Computed values

[BEEF-vdW] monoclinic Bi2O2Se [#15], (100) surface plane, film 4.1 angstroms in thickness: E_vac − E_CBM = 3.0 eV
[DFT-HSE06] LuYO4, slab cut parallel to the (010) plane, slab thickness of about 7 Å, surface indexed in the ordered cell: E_vac − E_CBM = 1.2 eV
[HSE03] orthorhombic Cd2OSe [#62], (100) surface plane, film 15.0 angstroms in thickness: E_vac − E_CBM = 4.6 eV
[DFT-HSE06] triclinic InSeO3F [#2], (100) surface plane, film 8.2 angstroms in thickness: E_vac − E_CBM = 3.9 eV
[r2SCAN+D4] monoclinic Rb5H3Cl2 [#12], (010) surface plane, film 6.5 angstroms in thickness (remark: doubtful: the cells may differ in a second way, such as a distortion that only some of them made, so their differences needn't come from the stated change): E_vac − E_CBM = 0.3 eV
[r2SCAN+rVV10] triclinic ordered SnS1.5Se0.5 [#2], 2D form, 1 layer thick: E_vac − E_CBM = 5.2 eV
[DFT-PBEsol] Y2PtAs2, slab cut parallel to the (11-20) plane, roughly 8 angstroms thick, using the ordered phase's crystallographic axes, outermost platinum atoms replaced by palladium: E_vac − E_CBM = 3.7 eV
[DFT-r2SCAN] monoclinic Ca2HfPbO6 [#14], (010) surface plane, film 8.7 angstroms in thickness: E_vac − E_CBM = 4.5 eV
[EV93] monoclinic La4N2O3 [#12], (010) surface plane, film 7.3 angstroms in thickness: E_vac − E_CBM = 1.6 eV
[r2SCAN+rVV10] triclinic NbSeSI2 [#2], 2D form, 2 layers thick: E_vac − E_CBM = 3.8 eV
[DFT-PBEsol] rhombohedral MgLa2MnO6 [#148], (11-20) surface plane, film 11.0 angstroms in thickness: E_vac − E_CBM = 4.2 eV
[DFT-r2SCAN] orthorhombic Cs2TlSb [#44], (100) surface plane, film 9.2 angstroms in thickness: E_vac − E_CBM = 1.0 eV